Simulation summary

crystal & space group & theory & conduction-band effective mass [m0] \\
\hline
α-Na2PtO3 & C2/c & r²SCAN & 1.90 \\
AuInS2 & P2/c & r²SCAN & 0.27 \\
Ba4SbPCl2 & P2/m & r2SCAN+rVV10 & 0.47 \\
K3OsN3 & Cmcm & r²SCAN & 4.70 \\
CsBePaS4 & P21/m & r2SCAN+rVV10 & 9.40 \\
Li3TeS3Br & R3m & r²SCAN & 0.50 \\
Cs2SnP2Se6 & P21/c & r2SCAN+rVV10 & 1.50 \\
FeSbO4 & Cmmm & r2SCAN+U & 0.56 \\